## Cu₂ZnSnTeSe₃ (space group #8)
r2SCAN+rVV10 results
heat of formation: -0.4 eV/atom

## YInSe₂ (space group #166)
HSE06 hybrid DFT results
computed direct band gap: 2.07 eV
computed band gap with SOC: 1.17 eV

## Zr₂Zn₃Al (space group #166)
DFT (PBEsol) results
computed bandgap energy: 0.0 eV

## (103)-oriented alpha-LiFeO2-type LiInO₂ surface
r2SCAN+rVV10 results
surface energy per unit area: 1.3 J m⁻²

## Ba3Rh(CN)3 (space group P63/m), (12-30) surface
r2SCAN meta-GGA results
surface energy per unit area: 0.5 J m⁻²

## (110)-oriented Ti₃Cu₄ surface (space group #139)
r2SCAN meta-GGA results
surface energy per unit area: 2.0 J m⁻²

## ZrNBr (space group R-3m)
HSE06 hybrid DFT results
computed direct band gap: 3.05 eV

## SrHfGeO5 (space group C2/c)
r2SCAN meta-GGA results
O₂ release energy: 5.88 eV per molecule
mass of O₂ liberated in step 1 per unit mass of starting material: 7.6 %